DFT results

When substitutional sodium on an ruthenium site in a-Ru$_{50}$Zr$_{50}$ (average over sites) is calculated with RPBE on r2SCAN geometries (remark: not checked against measurements; a learned potential made the glass), the substitutional energy with respect to bulk sodium and bulk ruthenium is 2.48 eV.
We ran RPBE on rescaled rev-vdW-DF2 geometries on substitutional Zr at a lattice site 4.5 Å below the stepped Rh(211) surface (remark: the same calculation in rev-vdW-DF2 missed its lab check on pure metals) and found that its Zr-for-Rh substitution energy vs. solid zirconium and rhodium is -1.93 eV.
When Ta in place of one Ti atom 2.2 Å below the TiN(100) surface is calculated with r2SCAN+rVV10 on rescaled rev-vdW-DF2 geometries (remark: the same calculation in rev-vdW-DF2 missed its lab check on pure metals), the Ta-for-Ti substitution energy vs. solid tantalum and titanium is 1.84 eV.
We ran r²SCAN on substitutional tin on an hafnium site in a-Hf$_{41}$Si$_{11}$N$_{48}$ (average over sites) (remark: not checked against measurements; a learned potential made the glass) and found that its substitutional energy with respect to bulk tin and bulk hafnium is 4.28 eV.
When substitutional H at a lattice site 0.7 Å below the stepped Ir(211) surface (H sitting off-center within the vacancy, E$_f$ of the vacancy included) is calculated with BEEF-vdW on rescaled rev-vdW-DF2 geometries (remark: the same calculation in rev-vdW-DF2 missed its lab check on pure metals; metastable, as the impurity lies lower away from the site), the replacement energy of Ir by H, with ½ H$_2$(g) as the H source and solid Ir as the Ir reservoir is 0.94 eV and the energy of segregation from the corresponding site 4.6 Å deep to this site (negative if favorable) is -1.18 eV.
When one Ir-for-Si substitution 0.4 Å deep in TaSi$_2$(10$\bar{1}$2) with Si termination is calculated with rev-vdW-DF2 (remark: this method missed its lab check on pure metals), the Ir-for-Si substitution energy vs. solid iridium and silicon is 1.06 eV and the energy of segregation from the corresponding site 4.2 Å deep to this site (negative if favorable) is -0.19 eV.
We ran rev-vdW-DF2 on the Nb_Ni substitutional defect 4.4 Å beneath the Ni-terminated (100) surface of δ-Ni$_2$Si (c > a > b cell setting) (remark: this method missed its lab check on pure metals; the clean slab may be magnetic) and found that its substitution energy ΔE$_{sub}$ (Nb source: solid Nb, Ni sink: bulk ferromagnetic Ni) is 0.86 eV.
We ran rev-vdW-DF2 on substitutional Sb at the Ni site 5.0 Å below the Ni/Si-terminated NiSi(010) surface (c > a > b cell setting) (remark: this method missed its lab check on pure metals) and found that its Sb_Ni defect formation energy with chemical potentials from gas-phase SbH$_3$ minus 3/2 H$_2$ for Sb and the ferromagnetic elemental solid for Ni is 3.08 eV.
We ran PBEsol on r2SCAN geometries on substitutional tantalum on an copper site in a-Cu$_{50}$Zr$_{50}$ (average over sites) (remark: not checked against measurements; a learned potential made the glass) and found that its substitutional energy with respect to bulk tantalum and bulk copper is 1.18 eV.
We ran BEEF-vdW on rescaled rev-vdW-DF2 geometries on substitutional Br at the Si site 5.0 Å below the Si/Ti-terminated TiSi(210) surface (b < c < a setting) (remark: the same calculation in rev-vdW-DF2 missed its lab check on pure metals) and found that its substitution energy ΔE$_{sub}$ (Br source: HBr gas minus 0.5 H$_2$, Si sink: solid Si) is 3.40 eV.
When substitutional indium on an nickel site in a-Ni$_{50}$Zr$_{50}$ (average over sites) is calculated with PBEsol on r2SCAN geometries (remark: not checked against measurements; a learned potential made the glass; only 2 sites gave a value), the substitutional energy with respect to bulk indium and bulk nickel is 1.10 eV.
We ran RPBE on r2SCAN geometries on substitutional magnesium on an tantalum site in a-Ta$_{75}$Si$_{25}$ (average over sites) (remark: not checked against measurements; a learned potential made the glass) and found that its substitutional energy with respect to bulk magnesium and bulk tantalum is 1.07 eV.
When Ir in place of one Ru atom 3.0 Å below the Ru(10-10) surface is calculated with BEEF-vdW on rescaled rev-vdW-DF2 geometries (remark: the same calculation in rev-vdW-DF2 missed its lab check on pure metals), the Ir-for-Ru substitution energy vs. solid iridium and ruthenium is -0.12 eV and the energy of segregation from the corresponding site 4.6 Å deep to this site (negative if favorable) is 0.11 eV.
We ran r2SCAN+rVV10 on rescaled rev-vdW-DF2 geometries on the S_Zr defect 4.3 Å beneath the Si-terminated (021) surface of ZrSi$_2$ (unit-cell axes c < a < b, S not retained on the lattice site) (remark: the same calculation in rev-vdW-DF2 missed its lab check on pure metals) and found that its substitution energy ΔE$_{sub}$ (S reservoir: H$_2$S gas minus H$_2$, Zr reservoir: solid Zr) is 4.71 eV and its energy of segregation from the corresponding site 4.6 Å deep to this site (negative if favorable) is 0.34 eV.
We ran RPBE on r2SCAN geometries on substitutional rhenium on an tungsten site in a-W$_{64}$B$_{20}$N$_{16}$ (average over sites) (remark: not checked against measurements; a learned potential made the glass) and found that its substitutional energy with respect to bulk rhenium and bulk tungsten is -0.06 eV.
We ran RPBE on rescaled rev-vdW-DF2 geometries on one Ir-for-Al substitution 5.7 Å deep in NiAl(100) with Al termination (remark: the same calculation in rev-vdW-DF2 missed its lab check on pure metals; the clean slab may be magnetic) and found that its Ir-for-Al substitution energy vs. solid iridium and aluminum is 1.35 eV.